## Mo (Im-3m), in uniaxial strain normal to (110), lateral lattice held
r²SCAN results
remark: past the first instability in r2SCAN
in-plane normal stress σ_[001] at σ_max (+ for tension): 21.5 GPa
tension-positive in-plane direct stress at right angles to [001] at the highest stress reached: 27.5 GPa
shortest Mo–Mo bond length at peak stress among bonds present in the unstrained crystal: 2.73 Å
maximum Mo-Mo distance at maximum stress among pairs that are neighbors at zero strain: 3.60 Å

## Rh (Fm-3m), (111) equi-biaxial tensile straining with free Poisson relaxation perpendicular to the plane
r²SCAN results
remark: run without spin, though a magnetic state lies lower at the highest stress; past the first instability in r2SCAN
in-plane normal stress σ_[1-10] at σ_max (+ for tension): 33.5 GPa
tension-positive in-plane direct stress at right angles to [1-10] at the highest stress reached: 33.5 GPa
shortest Rh–Rh bond length at peak stress among bonds present in the unstrained crystal: 2.68 Å
maximum Rh-Rh distance at maximum stress among pairs that are neighbors at zero strain: 3.06 Å